DFT results

bare amorphous Al2O3 surface, reaction Ru(tmm)(CO)3 → Ru(tmm)(CO)2* + CO (Ru(tmm)(CO)3 = tricarbonyl(trimethylenemethane)ruthenium), in-plane cell area 1.11 nm², pressure of the gas 10 Pa | transition-state theory on rev-vdW-DF2//r2SCAN+rVV10 (remark: this method missed its lab check on sticking probabilities; one patch of a glass that a learned potential made; the adsorbed molecule has a nearly broken bond) | log10 of the net turnover frequency in s⁻¹ at 150 °C, neglecting competing reactions -2.5 | log10 of the net turnover frequency in s⁻¹ at 250 °C, neglecting competing reactions -1.9 | log10 of the net turnover frequency in s⁻¹ at 350 °C, neglecting competing reactions -1.5 | log10 of the net turnover frequency in s⁻¹ at 450 °C, neglecting competing reactions -1.2
bare W(110), reaction MoCl5 → MoCl4* + Cl* at a full inhibitor layer of (dimethylamino)dimethyl(3,3,3-trifluoropropyl)silane (bound by SiMe2(C2H4CF3)(NMe2) → SiC6H13NF3* + CH3*; 1.3 per nm²), less one molecule per cell,, 1.48 nm² cell | rev-vdW-DF2//r2SCAN+rVV10 (remark: not checked against measurements; other bonds change too) | reaction energy before product desorption, relative to the separated reactants -7.74 eV
clean (0001) surface of ruthenium, reaction PC4H11O3* + PC4H10O3* → P2C8H19O5* + H2O* at a full inhibitor layer of butylphosphonic acid (bound by BuPO3H2 → PC4H10O3* + ½ H2; 5.7 per nm²), 1.57 nm² supercell | transition-state theory on optB88-vdW//r2SCAN+rVV10 (remark: r2SCAN+rVV10 missed its lab check on layers' densities and losses; a lower path may exist; other bonds change too; the products may lie far above their lowest places; with estimated vibrations) | log10 of the rate constant of the reverse reaction in s⁻¹ at 250 °C 6.8
wurtzite CoO(0001) with 5.7 bridging OH per nm² (a model of cobalt's native oxide), reaction SiMe2(NMe2)2 → SiMe2(NMe2)* + NMe2* (SiMe2(NMe2)2 = bis(dimethylamino)dimethylsilane), 1.40 nm² cell | HSE06-D3(BJ)//r2SCAN+rVV10 (remark: not checked against measurements) | reaction energy before product desorption, relative to the separated reactants -1.19 eV
Si0.5Ge0.5(100)(2×1) at 1 ML H coverage (one H on each dimer atom), reaction Ge-H* + SiCl4 → Ge-SiCl3* + HCl, 1.22 nm² supercell | r2SCAN+rVV10 (remark: this method missed its lab check on barriers; one random arrangement of the alloy; other bonds change too) | energy barrier with respect to the adsorbed state 1.88 eV | TS energy relative to separated reactants 1.56 eV
a-MoO3 with 4.1 OH/nm² (Mo native oxide model), MoO2Cl2 adsorbed on a full inhibitor layer of acetic acid (bound by AcOH + OH* → C2H3O2* + H2O; 4.1 per nm²), 1.46 nm² supercell | HSE06-D3(BJ)//r2SCAN+rVV10 (remark: not checked against measurements; a structure isn't fully relaxed; one patch of a glass that a learned potential made; the reference layer relaxed to a lower form) | non-dissociative adsorption energy (negative if bound) -0.76 eV
bare (100) face of TiN, reaction MoO2Cl2 → MoO2Cl* + Cl* at a full inhibitor layer of 1,2-ethanedithiol (bound by ethanedithiol → C2H5S2* + ½ H2; 3.4 per nm²), less one molecule per cell,, 1.78 nm² supercell | r2SCAN+rVV10 (remark: an unconfirmed saddle; the reference layer relaxed to a lower form) | Bader charge on the reacting Ti atom in the transition state 1.93 e | Bader charge on the reacting Mo atom in the transition state 2.18 e | Bader charge on the reacting Cl atom in the transition state -0.70 e
(0001) surface of cobalt with all fcc hollow sites occupied by hydrogen atoms, reaction Mo(CO)6 → Mo(CO)5* + CO*, 0.84 nm² supercell | rev-vdW-DF2//r2SCAN+rVV10 (remark: not checked against measurements) | reaction energy before product desorption, relative to the separated reactants 0.17 eV
a-SiO2 slab with 4.1 surface OH per nm², reaction O-H* + Ru(tmm)(CO)3 → O-Ru(CO)3(tmm·H)* (Ru(tmm)(CO)3 = tricarbonyl(trimethylenemethane)ruthenium) at a full inhibitor layer of 1,3-diisopropylimidazol-2-ylidene (bound by IiPr + H* → C9H17N2*; 0.7 per nm²), in-plane cell area 1.45 nm², pressure of the gas 10 Pa | transition-state theory on rev-vdW-DF2//r2SCAN+rVV10 (remark: not checked against measurements; one patch of a glass that a learned potential made; the product can fall back, so it assumes a further step that takes 1 s; the slab has a lower form; with estimated vibrations) | log10 of the net turnover frequency in s⁻¹ at 150 °C, neglecting competing reactions -7.8 | log10 of the net turnover frequency in s⁻¹ at 250 °C, neglecting competing reactions -9.0 | log10 of the net turnover frequency in s⁻¹ at 350 °C, neglecting competing reactions -9.9
bare Cu(111), reaction [C4H9S]* + Ru(EtCp)(dmpd) → dmpd* + [C4H9S]Ru(EtCp) (Ru(EtCp)(dmpd) = (2,4-dimethylpentadienyl)(ethylcyclopentadienyl)ruthenium) at a full inhibitor layer of butanethiol (bound by BuSH → C4H9S* + ½ H2; 6.1 per nm²), 1.48 nm² cell, gas at 10 Pa | transition-state theory on optB88-vdW//r2SCAN+rVV10 (remark: not checked against measurements; a surface atom is drawn up, over an unknown barrier; an inhibitor lifts off the surface, over an unknown barrier; from a constrained structure, not a true saddle; its electronic state is in doubt; the final products' energy is unknown; with estimated vibrations) | log10 of the net turnover frequency in s⁻¹ at 150 °C, neglecting competing reactions -43.6 | log10 of the net turnover frequency in s⁻¹ at 250 °C, neglecting competing reactions -35.4 | log10 of the net turnover frequency in s⁻¹ at 350 °C, neglecting competing reactions -29.9
a-HfO2 slab with 6.7 surface OH per nm², reaction O-H* + MoCp2H2 → O-MoH2(C5H5)* + CpH (MoCp2H2 = bis(cyclopentadienyl)dihydridomolybdenum), in-plane cell area 1.19 nm², pressure of the gas 10 Pa | transition-state theory on rev-vdW-DF2//r2SCAN+rVV10 (remark: this method missed its lab check on sticking probabilities; one patch of a glass that a learned potential made) | log k (base 10, k in s⁻¹) for the surface reaction from the adsorbed state at 250 °C -6.0
a-TiO2 slab with 4.1 surface OH per nm², reaction Ru(acac)2(CO)2 → Ru(acac)2(CO)* + CO (Ru(acac)2(CO)2 = bis(acetylacetonato)dicarbonylruthenium), 1.46 nm² supercell | HSE06-D3(BJ)//r2SCAN+rVV10 (remark: not checked against measurements; one patch of a glass that a learned potential made) | reaction energy before product desorption, relative to the separated reactants -0.74 eV | net reaction energy with reactants and products at infinite separation -0.58 eV | desorption energy of the gaseous by-product 0.17 eV
amorphous WO3 with an OH density of 4.1 nm⁻², as a model of native W oxide, reaction C4H10O3P* + H* → C4H10 + HO3P* at a full inhibitor layer of butylphosphonic acid (bound by BuPO3H2 + OH* → PC4H10O3* + H2O; 1.4 per nm²), 1.46 nm² supercell | rev-vdW-DF2//r2SCAN+rVV10 (remark: r2SCAN+rVV10 missed its lab check on layers' densities and losses; one patch of a glass that a learned potential made; other bonds change too) | reaction energy excluding product desorption 0.77 eV | reaction energy after desorption of the gaseous product 1.12 eV | desorption energy of the gaseous by-product 0.35 eV
hydroxylated m-ZrO2(-111) with 4.5 bridging OH/nm², MoCl5 adsorbed on a full inhibitor layer of butanal (bound by butanal + H* → C4H9O*; 3.0 per nm²), less one molecule per cell,, 1.33 nm² supercell | transition-state theory on optB88-vdW//r2SCAN+rVV10 (remark: not checked against measurements; with estimated vibrations) | Arrhenius E_des for intact molecular desorption at 400 °C 1.51 eV | log10 of the rate coefficient for molecular desorption in s⁻¹ at 250 °C 3.2 | log10 of the rate coefficient for molecular desorption in s⁻¹ at 400 °C 6.5 | log10 of the rate coefficient for molecular desorption in s⁻¹ at 550 °C 8.5
amorphous Ta2O5 with 4.7 OH per nm², carrying the product of O-H* + Ru(acac)2(CO)2 → O-Ru(acac)(CO)2* + Hacac, reaction Ru(acac)(CO)2* + H2 → RuH(CO)2* + Hacac, in-plane cell area 1.27 nm², pressure of the gas 10 Pa | transition-state theory on optB88-vdW//r2SCAN+rVV10 (remark: not checked against measurements; a lower path may exist; one patch of a glass that a learned potential made; the precursor's own reaction is doubtful; the reference surface relaxed to a lower form; the slab has a lower form) | activation energy for reaction out of the adsorbed state from the Arrhenius equation at 250 °C 1.71 eV | log k (base 10, k in s⁻¹) for the surface reaction from the adsorbed state at 250 °C -5.8 | log10 of the rate constant of the reverse reaction in s⁻¹ at 250 °C 2.4 | log10 of the reaction probability per impingement at T = 250 °C -18.0
a-InGaZnO4 slab with 6.9 surface OH per nm², tricarbonyl(trimethylenemethane)ruthenium adsorbed on a full inhibitor layer of aniline (bound by aniline + OH* → C6H6N* + H2O; 4.3 per nm²), less one molecule per cell,, in-plane cell area 1.16 nm², pressure of the gas 10 Pa | transition-state theory on r2SCAN+rVV10 (remark: not checked against measurements; one patch of a glass that a learned potential made; the slab has a lower form; with estimated vibrations) | log10 of the equilibrium site occupancy (fraction of sites) by the intact molecule at 250 °C, neglecting reactions -7.8
bare (100) face of TiC, reaction MoOCl4 → MoCl4* + O*, in-plane cell area 1.21 nm², pressure of the gas 10 Pa | transition-state theory on optB88-vdW//r2SCAN+rVV10 (remark: r2SCAN+rVV10 missed its lab check on sticking probabilities; with estimated vibrations) | log10 of the net turnover frequency in s⁻¹ at 150 °C, neglecting competing reactions -7.4 | log10 of the net turnover frequency in s⁻¹ at 250 °C, neglecting competing reactions -3.5 | log10 of the net turnover frequency in s⁻¹ at 350 °C, neglecting competing reactions -0.9 | log10 of the net turnover frequency in s⁻¹ at 450 °C, neglecting competing reactions 1.0
clean p(2×2)-reconstructed Ge(100) surface with asymmetric dimers, reaction SiCl4 → SiCl3* + Cl*, in-plane cell area 1.28 nm², pressure of the gas 10 Pa | transition-state theory on HSE06-D3(BJ)//r2SCAN+rVV10 (remark: r2SCAN+rVV10 missed its lab check on sticking probabilities; a lower path may exist) | log10 of the net turnover frequency in s⁻¹ at 150 °C, neglecting competing reactions 1.2 | log10 of the net turnover frequency in s⁻¹ at 250 °C, neglecting competing reactions 1.1 | log10 of the net turnover frequency in s⁻¹ at 350 °C, neglecting competing reactions 1.0 | log10 of the net turnover frequency in s⁻¹ at 450 °C, neglecting competing reactions 0.8
GaN(0001) with three OH and one H2O per four surface Ga atoms, reaction O-H* + RuO4 → O-RuO3(OH)*, in-plane cell area 1.05 nm², pressure of the gas 10 Pa | transition-state theory on r2SCAN+rVV10 (remark: this method missed its lab check on sticking probabilities; a higher saddle may lie on the way; a lower path may exist; other bonds change too; the polar slab has an unscreened field; the product can fall back, so it assumes a further step that takes 1 s; the slab has a lower form) | log10 of the net turnover frequency in s⁻¹ at 150 °C, neglecting competing reactions -17.1 | log10 of the net turnover frequency in s⁻¹ at 250 °C, neglecting competing reactions -16.3 | log10 of the net turnover frequency in s⁻¹ at 350 °C, neglecting competing reactions -15.8 | log10 of the net turnover frequency in s⁻¹ at 450 °C, neglecting competing reactions -15.4
clean (110) surface of molybdenum, MoF6 adsorbed on a full inhibitor layer of pyridine (bound by pyridine → C5H4N* + ½ H2; 4.6 per nm²), less one molecule per cell,, 1.54 nm² supercell | transition-state theory on optB88-vdW//r2SCAN+rVV10 (remark: not checked against measurements; the inhibitors move aside, over an unknown barrier; with estimated vibrations) | Arrhenius E_des for intact molecular desorption at 400 °C 2.42 eV | log10 of the rate coefficient for molecular desorption in s⁻¹ at 250 °C -7.1 | log10 of the rate coefficient for molecular desorption in s⁻¹ at 400 °C -1.9 | log10 of the rate coefficient for molecular desorption in s⁻¹ at 550 °C 1.4
amorphous RuO2 film on Ru(0001) bearing 3.8 OH/nm² (model of the native oxide on Ru), reaction O-H* + Mo(NMe2)4 → O-Mo(NMe2)3* + HNMe2 (Mo(NMe2)4 = tetrakis(dimethylamido)molybdenum), in-plane cell area 1.57 nm², pressure of the gas 10 Pa | transition-state theory on optB88-vdW//r2SCAN+rVV10 (remark: r2SCAN+rVV10 missed its lab check on sticking probabilities; a lower path may exist; includes a change of the surface's moments; includes a rearrangement of the surface; its electronic state is in doubt; one patch of a glass that a learned potential made) | log10 of the net turnover frequency in s⁻¹ at 150 °C, neglecting competing reactions 4.2 | log10 of the net turnover frequency in s⁻¹ at 250 °C, neglecting competing reactions 4.1 | log10 of the net turnover frequency in s⁻¹ at 350 °C, neglecting competing reactions 4.1 | log10 of the net turnover frequency in s⁻¹ at 450 °C, neglecting competing reactions 4.1
hydroxylated wurtzite ZnO(0001), with 5.6 bridging OH per nm², HfCl4 adsorbed on a full inhibitor layer of butanethiol (bound by BuSH + OH* → C4H9S* + H2O; 5.5 per nm²), 1.44 nm² cell, gas at 10 Pa | transition-state theory on optB88-vdW//r2SCAN+rVV10 (remark: not checked against measurements; the polar slab has an unscreened field; with estimated vibrations) | log10 of the equilibrium site occupancy (fraction of sites) by the intact molecule at 250 °C, neglecting reactions -9.1
AlN(0001), with NH2 on three in four of the top Al atoms and NH3 on the rest, carrying the product of N-H* + Ru(EtCp)(dmpd) → N-Ru(EtCp)* + Hdmpd, reaction Ru(EtCp)* + H2 → RuH* + EtCpH, 1.00 nm² cell | HSE06-D3(BJ)//r2SCAN+rVV10 (remark: not checked against measurements; a structure isn't fully relaxed; the polar slab has an unscreened field; the precursor's own reaction is doubtful) | net reaction energy with reactants and products at infinite separation 2.81 eV | desorption energy of the gaseous by-product 1.93 eV
bare TaN(100) (cubic, distorted), HfCl4 adsorbed on a full inhibitor layer of ethanol (bound by EtOH → C2H5O* + ½ H2; 7.8 per nm²), less one molecule per cell,, 1.54 nm² supercell | transition-state theory on optB88-vdW//r2SCAN+rVV10 (remark: not checked against measurements; its electronic state is in doubt; the adsorbed precursor has a lower state, perhaps behind a barrier; the ideal slab's distortion is peculiar to this cell; with estimated vibrations) | log10 of the rate coefficient for molecular desorption in s⁻¹ at 150 °C 11.9 | log10 of the rate coefficient for molecular desorption in s⁻¹ at 250 °C 12.8